Relaxed structures from a DFT study of these cases:
- HfCl4 adsorbed on a full inhibitor layer of 3-hexyne (bound by hexyne + H* → C6H11*; 2.8 per nm²) on wurtzite CoO(0001) with 5.7 bridging OH per nm² (a model of cobalt's native oxide)
- the reaction HfCl4 → HfCl3* + Cl* at a full inhibitor layer of 3-hexyne (bound by hexyne + H* → C6H11*; 2.8 per nm²) on wurtzite CoO(0001) with 5.7 bridging OH per nm² (a model of cobalt's native oxide)
- the reaction O-H* + HfCl4 → O-HfCl3* + HCl at a full inhibitor layer of 3-hexyne (bound by hexyne + H* → C6H11*; 2.8 per nm²) on wurtzite CoO(0001) with 5.7 bridging OH per nm² (a model of cobalt's native oxide)
- the reaction O-[C6H11]* + HfCl4 → O-HfCl3* + [C6H11]Cl at a full inhibitor layer of 3-hexyne (bound by hexyne + H* → C6H11*; 2.8 per nm²) on wurtzite CoO(0001) with 5.7 bridging OH per nm² (a model of cobalt's native oxide)
- HfCl4 adsorbed on a full inhibitor layer of 3-hexyne (bound by hexyne + H* → C6H11*; 2.8 per nm²), less one molecule per cell, on wurtzite CoO(0001) with 5.7 bridging OH per nm² (a model of cobalt's native oxide)
- the reaction HfCl4 → HfCl3* + Cl* at a full inhibitor layer of 3-hexyne (bound by hexyne + H* → C6H11*; 2.8 per nm²), less one molecule per cell, on wurtzite CoO(0001) with 5.7 bridging OH per nm² (a model of cobalt's native oxide)
- the reaction O-H* + HfCl4 → O-HfCl3* + HCl at a full inhibitor layer of 3-hexyne (bound by hexyne + H* → C6H11*; 2.8 per nm²), less one molecule per cell, on wurtzite CoO(0001) with 5.7 bridging OH per nm² (a model of cobalt's native oxide)
- the reaction O-[C6H11]* + HfCl4 → O-HfCl3* + [C6H11]Cl* at a full inhibitor layer of 3-hexyne (bound by hexyne + H* → C6H11*; 2.8 per nm²), less one molecule per cell, on wurtzite CoO(0001) with 5.7 bridging OH per nm² (a model of cobalt's native oxide)

They can include metastable forms and reference structures, such as a clean host or a free molecule. Learned potentials proposed many of the starting structures, and made any amorphous part.

A slab (C24Cl4Co48H56HfO56), relaxed in r2SCAN+rVV10 with the first 40 atoms held:
189
Lattice="12.7368 0 0 -6.3684 11.0304 0 0 0 30" pbc="T T F"
H 1.754 0.906 6
H 8.122 0.905 6.001
H 0.161 3.662 6
H 6.529 3.664 6.001
H -1.429 6.42 6.001
H 4.937 6.42 6
H -3.023 9.176 6.001
H 3.343 9.177 6.001
O 1.616 0.841 6.953
O 7.983 0.842 6.953
O 4.662 0.851 7.036
O 11.029 0.853 7.035
O 0.023 3.599 6.952
O 3.07 3.609 7.035
O 6.391 3.6 6.953
O 9.437 3.61 7.036
O -1.568 6.356 6.953
O 1.477 6.366 7.035
O 4.799 6.357 6.953
O 7.845 6.368 7.035
O -3.161 9.113 6.953
O -0.115 9.124 7.035
O 3.206 9.114 6.953
O 6.253 9.125 7.036
Co -0.131 1.685 7.573
Co 6.237 1.686 7.574
Co -1.722 4.443 7.574
Co 4.645 4.444 7.575
Co -3.314 7.199 7.574
Co 3.053 7.201 7.575
Co -4.906 9.958 7.574
Co 1.461 9.959 7.574
Co 3.227 1.888 7.74
Co 9.595 1.89 7.74
Co 1.635 4.645 7.739
Co 8.002 4.647 7.74
Co 0.044 7.403 7.741
Co 6.411 7.405 7.74
Co -1.549 10.16 7.74
Co 4.818 10.162 7.739
O 6.332 1.814 9.537
O -0.098 1.879 9.513
O -1.665 4.646 9.521
O 4.8 4.572 9.497
O 3.16 7.33 9.538
O -3.214 7.353 9.524
O 1.541 10.037 9.526
O -4.845 10.135 9.492
O 3.243 1.794 9.679
O 9.521 1.87 9.693
O 1.624 4.594 9.694
O 7.939 4.646 9.702
O 0.025 7.327 9.719
O 6.371 7.403 9.695
O -1.54 10.113 9.692
O 4.745 10.164 9.707
Co 7.911 0.852 10.144
Co 1.531 0.962 10.059
Co -0.072 3.726 10.125
Co -3.224 9.224 10.084
Co 6.346 3.64 10.225
Co 4.761 6.4 10.153
Co 3.137 9.167 10.211
Co 3.249 3.657 10.271
Co 9.534 3.724 10.338
Co -1.641 6.459 10.257
Co 6.354 9.254 10.345
Co 4.812 0.898 10.437
Co 11.109 0.98 10.387
Co 1.625 6.431 10.395
Co 7.964 6.498 10.377
Co 0.003 9.169 10.431
O 1.472 0.982 11.961
O -3.336 9.269 11.974
O 7.995 0.66 12.054
O -0.085 3.761 12.059
O 4.848 6.194 12.06
O 3.313 3.608 12.209
O 6.413 3.556 12.164
O -1.649 6.453 12.208
O 3.183 9.075 12.153
O 9.512 3.734 12.314
O 6.316 9.28 12.322
O 4.844 0.887 12.422
O 11.074 1.039 12.392
O 1.685 6.367 12.412
O 7.924 6.548 12.369
O -0.064 9.125 12.403
Co 0.019 1.945 12.746
Co 1.634 4.435 12.741
Co -4.81 10.255 12.714
Co 3.396 7.261 12.848
Co -3.183 7.54 12.831
Co 6.54 1.722 12.858
Co 3.092 1.778 12.923
Co 9.355 1.855 12.876
Co 4.886 4.49 12.942
Co -1.61 4.642 12.866
Co 7.868 4.651 12.865
Co 6.23 7.392 12.864
Co 1.621 9.974 12.917
Co 4.647 10.157 12.875
Co 0.006 7.248 12.969
Co -1.788 10.043 13.055
O 1.495 2.732 13.976
O 2.778 0.058 14.074
O 7.938 2.007 14.244
O 4.808 7.579 14.212
O -2.371 8.602 14.252
H 0.191 4.489 14.578
H 7.88 2.84 14.735
H 5.498 3.155 14.732
H 2.621 5.324 14.676
H -1.685 8.123 14.745
H 4.767 8.406 14.717
H 2.294 8.627 14.701
O 7.509 4.781 14.807
O 4.315 10.3 14.817
H -1.216 2.433 14.917
H 1.54 2.693 14.936
C -0.859 4.554 14.866
O -0.487 6.868 14.892
C 5.213 4.172 15.043
C 2.02 9.651 14.999
H -5.126 8.959 15.069
H -0.075 9.296 15.245
C -1.191 5.85 15.271
C 2.703 0.236 15.414
H 0.581 0.343 15.414
C 6.353 4.943 15.359
C 3.147 10.419 15.361
H 4.665 0.91 15.549
H -3.217 6.476 15.505
C -1.364 3.315 15.56
H 10.292 3.376 15.719
C 2.973 5.318 15.718
H 3.475 3.235 15.801
C 0.745 9.741 15.813
C 3.981 4.195 15.943
H 3.395 6.307 15.898
H 0.473 10.793 15.939
C -4.993 10.911 16.018
C 3.751 0.707 16.11
H 9.822 1.346 16.1
C -2.398 6.118 16.142
H 6.936 6.822 16.125
C -5.228 9.401 16.066
H 2.091 5.194 16.352
H 6.505 9.176 16.432
C 9.474 0.388 16.487
C 6.336 5.973 16.454
H -2.746 5.179 16.57
H 5.327 6.33 16.649
H 0.433 2.954 16.742
H -4.492 8.914 16.709
H -1.969 8.132 16.844
H 8.461 0.536 16.855
C -0.646 3.066 16.886
H 1.299 0.299 17.025
H 4.278 4.206 17
H 1.031 7.972 17.022
C -2.142 7.135 17.249
C 0.829 9.037 17.166
H 5.065 10.909 17.272
H -1.012 2.174 17.393
H 5.619 2.149 17.475
H -0.796 3.937 17.534
H 7.957 5.006 17.53
C 3.784 1 17.585
C 4.031 10.951 17.617
C 6.948 5.369 17.725
H -0.105 9.125 17.723
H 3.125 1.846 17.829
H 1.628 9.454 17.783
H 5.856 0.469 17.949
H -1.276 6.858 17.853
H -3.012 7.186 17.908
H 3.757 9.955 17.971
C 5.195 1.33 18.064
H 6.353 4.531 18.095
H 3.397 0.151 18.161
H 10.343 0.605 18.466
H 7.001 6.12 18.516
H 5.204 1.626 19.114
Cl 1.149 5.48 19.212
Cl 0.536 1.795 19.945
Cl -2.407 4.257 19.912
Hf -0.159 3.957 20.348
Cl 0.147 4.35 22.59

A slab (C24Cl4Co48H56HfO56), relaxed in r2SCAN+rVV10 with the first 40 atoms held:
189
Lattice="12.7368 0 0 -6.3684 11.0304 0 0 0 30" pbc="T T F"
H 1.754 0.906 6
H 8.122 0.905 6.001
H 0.161 3.662 6
H 6.529 3.664 6.001
H -1.429 6.42 6.001
H 4.937 6.42 6
H -3.023 9.176 6.001
H 3.343 9.177 6.001
O 1.616 0.841 6.953
O 7.983 0.842 6.953
O 4.662 0.851 7.036
O 11.029 0.853 7.035
O 0.023 3.599 6.952
O 3.07 3.609 7.035
O 6.391 3.6 6.953
O 9.437 3.61 7.036
O -1.568 6.356 6.953
O 1.477 6.366 7.035
O 4.799 6.357 6.953
O 7.845 6.368 7.035
O -3.161 9.113 6.953
O -0.115 9.124 7.035
O 3.206 9.114 6.953
O 6.253 9.125 7.036
Co -0.131 1.685 7.573
Co 6.237 1.686 7.574
Co -1.722 4.443 7.574
Co 4.645 4.444 7.575
Co -3.314 7.199 7.574
Co 3.053 7.201 7.575
Co -4.906 9.958 7.574
Co 1.461 9.959 7.574
Co 3.227 1.888 7.74
Co 9.595 1.89 7.74
Co 1.635 4.645 7.739
Co 8.002 4.647 7.74
Co 0.044 7.403 7.741
Co 6.411 7.405 7.74
Co -1.549 10.16 7.74
Co 4.818 10.162 7.739
O 6.331 1.82 9.536
O -0.104 1.887 9.513
O -1.669 4.65 9.521
O 4.796 4.576 9.497
O 3.157 7.332 9.538
O -3.215 7.356 9.523
O 1.541 10.042 9.525
O -4.849 10.143 9.491
O 3.24 1.799 9.679
O 9.52 1.874 9.694
O 1.617 4.597 9.694
O 7.939 4.65 9.703
O 0.023 7.329 9.72
O 6.37 7.405 9.695
O -1.54 10.12 9.69
O 4.742 10.168 9.708
Co 7.909 0.857 10.145
Co 1.526 0.971 10.057
Co -0.078 3.732 10.133
Co -3.225 9.23 10.074
Co 6.343 3.645 10.223
Co 4.759 6.405 10.152
Co 3.134 9.169 10.212
Co 3.243 3.663 10.27
Co 9.533 3.728 10.344
Co -1.644 6.461 10.258
Co 6.351 9.257 10.344
Co 4.81 0.906 10.435
Co 11.107 0.984 10.389
Co 1.621 6.435 10.396
Co 7.964 6.502 10.377
Co 0.001 9.174 10.427
O 1.47 0.994 11.959
O -3.336 9.273 11.963
O 7.999 0.664 12.054
O -0.09 3.77 12.068
O 4.85 6.193 12.057
O 3.302 3.616 12.208
O 6.411 3.561 12.163
O -1.65 6.449 12.208
O 3.185 9.072 12.154
O 9.514 3.739 12.321
O 6.316 9.279 12.32
O 4.844 0.9 12.417
O 11.075 1.043 12.395
O 1.685 6.373 12.414
O 7.926 6.552 12.369
O -0.067 9.132 12.398
Co 1.627 4.444 12.749
Co -4.81 10.261 12.695
Co 0.018 1.953 12.754
Co -3.18 7.547 12.824
Co 6.542 1.727 12.855
Co 3.09 1.788 12.924
Co 9.358 1.859 12.88
Co 4.88 4.491 12.941
Co -1.611 4.645 12.89
Co 7.865 4.655 12.863
Co 3.401 7.257 12.852
Co 6.23 7.39 12.867
Co 1.622 9.974 12.91
Co 4.649 10.16 12.868
Co 0.004 7.254 12.963
Co -1.792 10.055 13.049
O 1.493 2.732 13.985
O 2.789 0.059 14.055
O 7.937 2.009 14.246
O 4.811 7.563 14.22
O -2.367 8.612 14.242
H 0.193 4.488 14.625
H 7.879 2.843 14.734
H 5.486 3.157 14.716
H 2.584 5.323 14.727
H -1.679 8.128 14.729
H 4.765 8.397 14.712
H 2.274 8.617 14.693
O 7.495 4.787 14.804
O 4.315 10.267 14.813
H 1.513 2.692 14.946
C -0.861 4.553 14.897
O -0.497 6.871 14.88
H -5.121 8.966 14.945
H -1.178 2.434 14.997
C 5.201 4.169 15.04
C 2.013 9.643 14.996
H -0.087 9.314 15.23
C -1.214 5.856 15.253
C 2.707 0.215 15.398
H 0.587 0.339 15.397
C 6.345 4.932 15.368
H -3.22 6.566 15.418
C 3.146 10.401 15.353
H 4.668 0.886 15.555
C -1.371 3.327 15.611
H 10.277 3.37 15.719
H 3.461 3.227 15.791
C 2.976 5.316 15.754
C 0.735 9.749 15.802
C 3.975 4.18 15.948
H 3.421 6.299 15.913
H 0.475 10.805 15.925
C -5.236 9.366 15.959
C -4.992 10.874 15.983
C 3.752 0.673 16.107
H 9.847 1.326 16.086
C -2.451 6.139 16.074
H 6.962 6.769 16.215
H 6.491 9.13 16.299
H -2.862 5.201 16.441
H 2.116 5.208 16.421
C 9.484 0.375 16.475
C 6.34 5.92 16.503
H -4.512 8.847 16.59
H 5.338 6.291 16.707
H 8.474 0.536 16.845
H 0.38 3.077 16.876
H -1.966 8.102 16.869
H 1.298 0.217 17.008
C -0.71 3.135 16.975
H 4.28 4.167 17.003
H 1.003 7.981 17.017
C -2.202 7.102 17.232
C 0.802 9.046 17.157
H 5.071 10.87 17.251
H 5.584 2.128 17.506
H -1.043 2.222 17.467
H 7.932 4.868 17.542
C 3.773 0.942 17.586
H -0.927 3.981 17.632
C 4.039 10.927 17.603
C 6.929 5.243 17.748
H -0.14 9.138 17.702
H 3.097 1.77 17.839
H 1.592 9.463 17.784
H -1.378 6.763 17.863
H -3.099 7.172 17.851
H 5.854 0.446 17.952
H 3.751 9.936 17.961
H 3.398 0.076 18.147
C 5.174 1.291 18.078
H 6.314 4.4 18.071
H 10.36 0.589 18.447
H 6.991 5.95 18.576
H 5.172 1.569 19.133
Cl 6.616 8.755 19.324
Cl 0.651 1.441 19.868
Hf 6.349 10.485 20.819
Cl 4.15 10.631 21.483
Cl -5.08 10.071 22.664

A slab (C24Cl4Co48H56HfO56), relaxed in r2SCAN+rVV10 with the first 40 atoms held:
189
Lattice="12.7368 0 0 -6.3684 11.0304 0 0 0 30" pbc="T T F"
H 1.754 0.906 6
H 8.122 0.905 6.001
H 0.161 3.662 6
H 6.529 3.664 6.001
H -1.429 6.42 6.001
H 4.937 6.42 6
H -3.023 9.176 6.001
H 3.343 9.177 6.001
O 1.616 0.841 6.953
O 7.983 0.842 6.953
O 4.662 0.851 7.036
O 11.029 0.853 7.035
O 0.023 3.599 6.952
O 3.07 3.609 7.035
O 6.391 3.6 6.953
O 9.437 3.61 7.036
O -1.568 6.356 6.953
O 1.477 6.366 7.035
O 4.799 6.357 6.953
O 7.845 6.368 7.035
O -3.161 9.113 6.953
O -0.115 9.124 7.035
O 3.206 9.114 6.953
O 6.253 9.125 7.036
Co -0.131 1.685 7.573
Co 6.237 1.686 7.574
Co -1.722 4.443 7.574
Co 4.645 4.444 7.575
Co -3.314 7.199 7.574
Co 3.053 7.201 7.575
Co -4.906 9.958 7.574
Co 1.461 9.959 7.574
Co 3.227 1.888 7.74
Co 9.595 1.89 7.74
Co 1.635 4.645 7.739
Co 8.002 4.647 7.74
Co 0.044 7.403 7.741
Co 6.411 7.405 7.74
Co -1.549 10.16 7.74
Co 4.818 10.162 7.739
O 6.334 1.814 9.536
O -0.098 1.88 9.514
O -1.666 4.643 9.522
O 4.797 4.567 9.499
O 3.161 7.326 9.538
O -3.213 7.35 9.524
O 1.543 10.034 9.525
O -4.846 10.136 9.491
O 3.239 1.795 9.679
O 9.522 1.869 9.693
O 1.619 4.59 9.695
O 7.94 4.644 9.704
O 0.023 7.324 9.719
O 6.37 7.401 9.696
O -1.541 10.114 9.691
O 4.746 10.164 9.708
Co 7.913 0.851 10.141
Co 1.528 0.961 10.065
Co -0.076 3.724 10.134
Co -3.225 9.223 10.078
Co 6.346 3.638 10.225
Co 4.762 6.396 10.154
Co 3.139 9.164 10.207
Co 3.244 3.655 10.273
Co 9.535 3.722 10.342
Co -1.642 6.454 10.26
Co 6.354 9.252 10.345
Co 4.811 0.901 10.433
Co 11.11 0.979 10.389
Co 1.623 6.429 10.391
Co 7.964 6.496 10.376
Co 0.002 9.169 10.425
O 8 0.656 12.049
O 1.469 0.986 11.966
O -3.338 9.27 11.965
O -0.09 3.764 12.069
O 4.851 6.188 12.061
O 3.188 9.071 12.148
O 3.307 3.609 12.213
O 6.412 3.554 12.164
O -1.653 6.441 12.21
O 9.518 3.73 12.317
O 6.321 9.278 12.321
O 4.844 0.893 12.414
O 11.076 1.038 12.394
O 1.685 6.367 12.408
O 7.925 6.547 12.369
O -0.064 9.125 12.395
Co 1.629 4.437 12.744
Co -4.808 10.256 12.713
Co 0.017 1.948 12.759
Co 3.396 7.256 12.844
Co -3.182 7.543 12.826
Co 6.543 1.716 12.853
Co 3.091 1.781 12.93
Co 9.357 1.85 12.879
Co 4.886 4.482 12.941
Co -1.612 4.636 12.893
Co 7.871 4.65 12.858
Co 6.23 7.389 12.862
Co 1.625 9.966 12.903
Co 4.652 10.155 12.872
Co 0.004 7.247 12.958
Co -1.788 10.048 13.043
O 1.496 2.73 13.987
O 2.787 0.06 14.067
O 7.934 1.995 14.239
O 4.804 7.58 14.205
O -2.368 8.61 14.241
H 0.196 4.482 14.619
H 7.871 2.832 14.723
H 5.472 3.135 14.742
H 2.585 5.28 14.683
H -1.679 8.126 14.727
H 4.76 8.408 14.707
H 2.289 8.615 14.696
O 7.507 4.736 14.799
O 4.316 10.285 14.813
H 1.514 2.703 14.948
C -0.856 4.546 14.899
O -0.494 6.865 14.871
H -1.165 2.426 15.026
C 2.02 9.641 14.992
C 5.204 4.156 15.051
H -5.151 8.97 15.067
C -1.211 5.85 15.247
H -0.081 9.305 15.216
C 6.35 4.925 15.342
C 3.142 10.414 15.346
C 2.737 0.207 15.412
H 0.618 0.365 15.427
H -3.214 6.571 15.418
H 4.733 0.779 15.542
C -1.354 3.325 15.631
C 2.966 5.319 15.712
H 10.296 3.367 15.753
H 3.393 6.314 15.84
C 0.736 9.748 15.788
H 3.477 3.24 15.87
H 0.474 10.804 15.898
C 3.98 4.208 15.963
C -4.962 10.913 16.024
C 3.815 0.607 16.106
H 9.814 1.353 16.053
C -2.446 6.137 16.069
H 6.963 6.816 16.053
C -5.229 9.408 16.068
H -2.86 5.199 16.435
H 2.099 5.222 16.373
C 6.337 5.992 16.4
H 6.504 9.2 16.446
C 9.462 0.403 16.453
H 5.333 6.379 16.558
H -4.495 8.902 16.698
H 8.447 0.558 16.812
H 0.417 3.107 16.87
H -1.94 8.093 16.868
H 1.347 0.296 17.034
C -0.67 3.16 16.989
H 4.293 4.265 17.013
H 0.976 7.991 17.022
C -2.181 7.094 17.229
C 0.795 9.062 17.151
H 5.047 10.938 17.258
H -0.99 2.255 17.507
H 5.486 2.277 17.477
H 7.91 5.028 17.549
C 3.878 0.825 17.593
H -0.878 4.021 17.63
C 4.011 10.985 17.596
C 6.907 5.426 17.706
H -0.143 9.176 17.7
H -1.352 6.747 17.849
H 1.598 9.469 17.77
H 6.024 0.644 17.856
H 3.093 1.521 17.912
H -3.069 7.168 17.859
C 5.231 1.373 18.036
H 3.735 9.994 17.961
H 6.283 4.619 18.098
H -2.689 10.92 18.133
H 10.316 0.65 18.434
H 6.962 6.207 18.466
Cl 3.896 7.226 18.856
H 5.235 1.617 19.1
Cl 2.182 3.901 19.305
Hf 2.446 6.017 20.171
Cl 0.407 7.076 20.27
Cl 3.319 5.852 22.292

A slab (C24Co48H56O56), relaxed in r2SCAN+rVV10 with the first 40 atoms held:
184
Lattice="12.7368 0 0 -6.3684 11.0304 0 0 0 27.5" pbc="T T F"
H 1.754 0.906 6
H 8.122 0.905 6.001
H 0.161 3.662 6
H 6.529 3.664 6.001
H -1.429 6.42 6.001
H 4.937 6.42 6
H -3.023 9.176 6.001
H 3.343 9.177 6.001
O 1.616 0.841 6.953
O 7.983 0.842 6.953
O 4.662 0.851 7.036
O 11.029 0.853 7.035
O 0.023 3.599 6.952
O 3.07 3.609 7.035
O 6.391 3.6 6.953
O 9.437 3.61 7.036
O -1.568 6.356 6.953
O 1.477 6.366 7.035
O 4.799 6.357 6.953
O 7.845 6.368 7.035
O -3.161 9.113 6.953
O -0.115 9.124 7.035
O 3.206 9.114 6.953
O 6.253 9.125 7.036
Co -0.131 1.685 7.573
Co 6.237 1.686 7.574
Co -1.722 4.443 7.574
Co 4.645 4.444 7.574
Co -3.314 7.199 7.574
Co 3.053 7.201 7.574
Co -4.906 9.958 7.574
Co 1.461 9.959 7.574
Co 3.227 1.888 7.74
Co 9.595 1.89 7.74
Co 1.635 4.645 7.739
Co 8.002 4.647 7.74
Co 0.044 7.403 7.741
Co 6.411 7.405 7.739
Co -1.549 10.16 7.74
Co 4.818 10.162 7.739
O 6.336 1.812 9.537
O -0.097 1.888 9.515
O -1.675 4.636 9.523
O 4.786 4.564 9.502
O 3.154 7.338 9.534
O -3.218 7.356 9.525
O 1.551 10.047 9.52
O -4.848 10.155 9.488
O 3.231 1.798 9.68
O 9.509 1.876 9.696
O 1.623 4.587 9.695
O 7.939 4.651 9.703
O 0.028 7.313 9.716
O 6.385 7.41 9.693
O -1.537 10.105 9.69
O 4.749 10.17 9.707
Co 1.524 0.969 10.095
Co -0.076 3.73 10.141
Co 4.764 6.409 10.114
Co -3.237 9.232 10.067
Co 7.911 0.852 10.169
Co 6.348 3.641 10.213
Co -1.645 6.451 10.246
Co 3.14 9.175 10.212
Co 3.236 3.65 10.299
Co 6.362 9.264 10.345
Co 4.805 0.901 10.415
Co 11.105 0.992 10.381
Co 9.525 3.726 10.361
Co 1.629 6.422 10.394
Co 7.967 6.496 10.392
Co 0.021 9.161 10.401
O 1.455 0.978 11.992
O 4.864 6.237 12.018
O -3.349 9.288 11.96
O 7.979 0.634 12.076
O -0.089 3.788 12.075
O 6.418 3.546 12.154
O 3.311 3.594 12.244
O -1.66 6.442 12.193
O 3.192 9.096 12.15
O 9.492 3.742 12.339
O 6.347 9.305 12.319
O 4.813 0.874 12.4
O 11.056 1.07 12.382
O 1.709 6.356 12.414
O 7.932 6.539 12.391
O -0.005 9.1 12.373
Co 6.51 1.712 12.849
Co 0.007 1.964 12.762
Co 1.633 4.437 12.783
Co 3.405 7.276 12.828
Co 6.246 7.419 12.846
Co -3.177 7.552 12.808
Co 4.671 10.186 12.839
Co -4.781 10.262 12.799
Co 9.327 1.858 12.889
Co 4.904 4.527 12.86
Co -1.626 4.64 12.894
Co 7.843 4.647 12.925
Co 0.017 7.22 12.936
Co -1.719 10.009 12.912
Co 3.079 1.765 12.979
Co 1.642 9.962 12.982
O 1.443 2.763 14.001
O 2.609 0.202 14.19
O 7.885 2.007 14.23
O 4.813 7.622 14.175
O -2.331 8.666 14.18
H 7.786 2.837 14.727
H 0.152 4.449 14.674
H -1.653 8.181 14.684
H 2.477 8.511 14.669
H 4.765 8.46 14.662
H 5.162 3.356 14.807
H 2.928 4.612 14.848
O -0.543 6.846 14.814
O 4.331 10.32 14.778
C -0.908 4.532 14.914
O 7.42 4.654 14.873
H -1.218 2.423 15.04
H 1.516 2.634 14.952
C 5.052 4.433 14.995
C 2.11 9.481 15.036
C -1.279 5.844 15.194
H 4.684 1.249 15.255
C 6.269 5.054 15.327
H -3.231 6.706 15.314
C 3.161 10.373 15.33
C 3.024 0.006 15.459
H 0.023 9.13 15.491
C -1.461 3.323 15.625
C 3.719 4.873 15.567
H 3.7 5.964 15.623
H -4.38 9.22 15.642
H 0.29 0.088 15.695
H 10.183 3.359 15.663
C 4.111 0.63 15.946
H 7.034 6.952 15.895
C -2.533 6.168 15.967
C 0.962 9.323 16.014
H 10.056 1.229 16.064
H 8.374 0.835 16.34
H 9.702 5.247 16.255
C 6.361 6.193 16.308
C -4.223 10.119 16.25
C 9.382 0.43 16.361
H 5.392 6.66 16.468
H 1.236 7.223 16.462
H 0.809 10.256 16.559
C -5.567 10.762 16.593
H 6.522 1.461 16.809
H 3.278 3.174 16.854
C 3.317 4.266 16.911
H -1.809 7.993 16.9
H 0.209 3.146 17.001
C -0.884 3.162 17.033
C 1.23 8.177 16.993
H 6.506 10.042 17.074
H 2.332 4.631 17.213
C -2.243 7.036 17.191
H -3.71 9.802 17.16
C 4.658 0.499 17.341
H 0.937 0.578 17.271
H -1.216 2.236 17.506
H 7.901 5.206 17.487
H 2.201 8.296 17.48
H -1.318 10.516 17.505
C 5.771 1.508 17.603
H 5.384 2.528 17.61
C 6.928 5.672 17.635
H -1.18 4.001 17.667
H 4.026 4.535 17.697
H -3.167 7.235 17.736
H 0.462 8.121 17.767
H 4.368 10.535 17.792
C 3.375 10.987 17.771
H -1.545 6.54 17.87
H 3.866 0.632 18.087
H 6.265 4.928 18.08
H 2.659 10.258 18.149
H 7.041 6.492 18.347
H 9.745 0.805 18.457
H 6.269 1.325 18.557

A slab (C24Co48H56O56), relaxed in r2SCAN+rVV10 with the first 40 atoms held:
184
Lattice="12.7368 0 0 -6.3684 11.0304 0 0 0 27.5" pbc="T T F"
H 1.754 0.906 6
H 8.122 0.905 6.001
H 0.161 3.662 6
H 6.529 3.664 6.001
H -1.429 6.42 6.001
H 4.937 6.42 6
H -3.023 9.176 6.001
H 3.343 9.177 6.001
O 1.616 0.841 6.953
O 7.983 0.842 6.953
O 4.662 0.851 7.036
O 11.029 0.853 7.035
O 0.023 3.599 6.952
O 3.07 3.609 7.035
O 6.391 3.6 6.953
O 9.437 3.61 7.036
O -1.568 6.356 6.953
O 1.477 6.366 7.035
O 4.799 6.357 6.953
O 7.845 6.368 7.035
O -3.161 9.113 6.953
O -0.115 9.124 7.035
O 3.206 9.114 6.953
O 6.253 9.125 7.036
Co -0.131 1.685 7.573
Co 6.237 1.686 7.574
Co -1.722 4.443 7.574
Co 4.645 4.444 7.574
Co -3.314 7.199 7.574
Co 3.053 7.201 7.574
Co -4.906 9.958 7.574
Co 1.461 9.959 7.574
Co 3.227 1.888 7.74
Co 9.595 1.89 7.74
Co 1.635 4.645 7.739
Co 8.002 4.647 7.74
Co 0.044 7.403 7.741
Co 6.411 7.405 7.739
Co -1.549 10.16 7.74
Co 4.818 10.162 7.739
O 6.334 1.814 9.537
O -0.097 1.879 9.514
O -1.664 4.643 9.522
O 4.8 4.568 9.498
O -3.211 7.35 9.524
O 3.161 7.326 9.538
O 1.544 10.036 9.525
O -4.844 10.135 9.491
O 3.242 1.793 9.679
O 9.523 1.869 9.694
O 1.622 4.591 9.695
O 7.942 4.643 9.703
O 0.025 7.323 9.719
O 6.373 7.4 9.695
O -1.539 10.112 9.691
O 4.747 10.163 9.707
Co 7.913 0.852 10.143
Co 1.531 0.961 10.063
Co -0.073 3.724 10.132
Co -3.223 9.222 10.08
Co 6.348 3.638 10.226
Co 4.763 6.397 10.151
Co 3.14 9.164 10.207
Co 3.247 3.655 10.272
Co 9.536 3.723 10.343
Co -1.64 6.454 10.261
Co 6.356 9.252 10.345
Co 4.812 0.899 10.435
Co 11.111 0.979 10.389
Co 1.625 6.428 10.394
Co 7.966 6.495 10.376
Co 0.004 9.167 10.425
O 1.471 0.983 11.965
O -3.336 9.269 11.969
O 7.998 0.661 12.052
O -0.088 3.762 12.067
O 4.85 6.19 12.057
O 3.189 9.071 12.148
O 3.309 3.608 12.211
O 6.412 3.557 12.165
O -1.651 6.442 12.212
O 9.516 3.733 12.32
O 6.32 9.276 12.321
O 4.845 0.889 12.418
O 11.075 1.038 12.394
O 1.686 6.364 12.411
O 7.926 6.546 12.369
O -0.061 9.123 12.396
Co 1.631 4.434 12.747
Co -4.807 10.255 12.714
Co 0.017 1.946 12.753
Co 3.398 7.256 12.845
Co -3.181 7.541 12.828
Co 6.542 1.722 12.855
Co 3.092 1.779 12.927
Co 9.357 1.853 12.88
Co 4.884 4.488 12.942
Co -1.609 4.636 12.892
Co 7.869 4.65 12.865
Co 6.231 7.388 12.861
Co 1.626 9.971 12.905
Co 4.651 10.154 12.871
Co 0.006 7.246 12.964
Co -1.784 10.044 13.045
O 1.496 2.73 13.984
O 2.783 0.06 14.071
O 7.936 2.003 14.245
O 4.808 7.573 14.209
O -2.367 8.608 14.245
H 0.201 4.486 14.616
H 7.877 2.836 14.736
H 5.489 3.151 14.735
H 2.589 5.309 14.703
H -1.679 8.126 14.735
H 4.765 8.401 14.71
H 2.286 8.62 14.695
O 7.502 4.774 14.806
O 4.321 10.279 14.815
H 1.52 2.702 14.945
C -0.851 4.547 14.899
O -0.491 6.867 14.881
H -1.162 2.427 15.003
C 5.205 4.167 15.045
H -5.155 8.984 15.047
C 2.02 9.647 14.988
H -0.079 9.315 15.21
C -1.202 5.85 15.26
C 3.15 10.41 15.35
C 2.736 0.226 15.414
C 6.345 4.941 15.354
H -3.213 6.541 15.447
H 0.617 0.367 15.464
H 4.709 0.872 15.514
C -1.346 3.319 15.621
H 10.304 3.361 15.747
C 2.969 5.317 15.734
H 3.471 3.233 15.815
C 0.736 9.761 15.784
H 3.399 6.306 15.888
H 0.474 10.817 15.887
C 3.977 4.193 15.952
C -4.951 10.908 16.039
C 3.804 0.676 16.092
H 9.849 1.334 16.087
C -2.429 6.129 16.095
H 6.933 6.824 16.107
C -5.211 9.402 16.058
H 2.103 5.206 16.392
C 6.326 5.981 16.44
C 9.478 0.384 16.47
H -2.823 5.19 16.478
H 6.531 9.184 16.452
H 5.318 6.346 16.624
H -4.462 8.886 16.66
H 8.464 0.549 16.826
H 0.426 3.082 16.857
H -1.951 8.104 16.865
C -0.661 3.129 16.976
H 4.283 4.207 17.006
H 0.987 8.013 17.031
H 1.371 0.274 17.057
C -2.171 7.105 17.24
C 0.789 9.081 17.151
H 5.054 10.885 17.276
H 5.629 2.211 17.404
H -0.98 2.211 17.471
H 7.935 5.021 17.541
C 3.872 0.951 17.57
H -0.875 3.973 17.636
C 4.017 10.933 17.609
C 6.924 5.388 17.722
H -0.158 9.186 17.684
H 3.166 1.746 17.849
H 1.575 9.506 17.777
H 5.983 0.55 17.869
H -1.331 6.782 17.859
H -3.056 7.171 17.875
C 5.274 1.368 18.004
H 3.73 9.936 17.952
H 3.566 0.07 18.146
H 6.325 4.555 18.094
H 10.324 0.581 18.461
H 6.971 6.146 18.506
H 5.298 1.664 19.055
